First-principles data

CuSnCl6 in R-3 was studied in r²SCAN, where its density equals 3.587 g/cm³, its mean distance to the nearest neighbour equals 2.437 Å, its lattice constant a equals 6.150 Å, its lattice constant c equals 16.75 Å and its mean distance from the Cu site to its 6 nearest neighbours equals 2.433 Å.
ordered Cs0.75Rb0.25Br in Cmmm was studied in HSE06+BSE, where its refractive index at 589 nm with excitons equals 1.780.
LiICl2 in P63/mmc was studied in r²SCAN+D4 (remark: doubtful: it includes the strain energy of another functional's geometry), where its formation energy equals -1.19 eV per atom.
Within PBEsol, AuMn2Zn in I-4m2 (remark: not the ground state) is found to have a longitudinal speed of sound in a polycrystal of 4.172 km/s, a transverse speed of sound in a polycrystal of 2.100 km/s and an elastic Debye temperature of 289.1 K.
AsSe4SF in P1 was studied in r²SCAN+D3(BJ), where its mean electron effective mass equals 0.76 electron masses.
ordered BeSn0.5Si0.5As2 in I-4 (+0.8% isotropic strain within the (110) plane) was studied in vdW-DF-cx, where its volume equals 20.9 Å³ per atom.
NiPd in R-3m (on the lattice of NiCu) was studied in HSE06, where its density of states within about 0.2 eV of the Fermi level equals 0.386 states/eV per atom, its spin polarisation near the Fermi level equals -45.09 % and its largest spin moment on one atom equals 1.084 μB.
Within HSE06, ZrAuCu4 in F-43m (+1.6% isotropic strain within the (111) plane) is found to have a volume of 14.3 Å³ per atom.
Within optB88-vdW, ordered LiBa0.5Ca0.5P in P-3m1 is found to have a formation energy of -1.15 eV per atom.
Sc2ZrZnN in P4/mmm was studied in N12, where its density of states within about 0.2 eV of the Fermi level equals 0.406 states/eV per atom.
MgYSn2 in P4/mmm (+1.5% shear strain between [001] and [110]) was studied in HSE06, where its density of states within about 0.2 eV of the Fermi level equals 0.456 states/eV per atom, its mean Fermi velocity equals 6.923 10⁵ m/s, its energy relative to the unstrained cell equals 0.494 meV/atom and its shear stress equals 0.320 GPa.
rubidium hydrosulfide in Cmcm (at 1.5 GPa) was studied in PBEsol, where its volume equals 22.5 Å³ per atom.
Within r²SCAN, CsZn2BO3Cl2 in R32 (-1.5% (0001) biaxial strain, out-of-plane dimension fixed) (remark: without LO-TO splitting) is found to have a highest zone-center phonon frequency of 1286 cm⁻¹.
Within r²SCAN+rVV10, Ag2RuBr6 in R-3 is found to have a lowest optical phonon at the zone centre (negative if imaginary) of 27.15 cm⁻¹.
Within r²SCAN, InGa5P3Sb3 in P3m1 (remark: without LO-TO splitting) is found to have a highest zone-center phonon frequency of 356 cm⁻¹.
ordered CdS0.4Se0.4Te0.2 in R3m was studied in HSE06, where its computed band gap equals 0.76 eV.
Pb3Hg2SSe4 in R3m was studied in r²SCAN (remark: doubtful), where its hole mass (harmonic mean over directions) equals 0.662 m_e.
Within AM05, CaFeS2O8 in C2/m is found to have a net magnetic moment of 0.33 μB per atom.
MgB2SeS3 in Cm (+0.75% isotropic strain within the (100) plane) was studied in HSE06, where its computed smallest direct gap equals 3.165 eV, its energy relative to the unstrained cell equals 0.745 meV/atom and its mean in-plane stress, positive in tension equals 0.865 GPa.
MgGa2Se2Te2 in C2 (+2% biaxial strain in the (100) plane) was studied in DD-RSH-CAM, where its computed smallest direct gap equals 2.512 eV.
Within PBEsol, zirconium(IV) nitride in C2/m (remark: without LO-TO splitting) is found to have a highest zone-center phonon frequency of 726 cm⁻¹.
Within r²SCAN, Sc4Zn3Si in R-3m is found to have a density of states within about 0.2 eV of the Fermi level of 0.625 states/eV per atom.
Within WC, SiSn in Imm2 (at 2 GPa) is found to have a computed band gap of 0.00 eV.
Within MS1, L12 Au3Cu (strained +1.2% in shear between [110] and [001]) (remark: doubtful: the k-mesh, or the interpolation on it, may be too coarse) is found to have a density of states within about 0.2 eV of the Fermi level of 0.297 states/eV per atom and a mean Fermi velocity of 8.176 10⁵ m/s.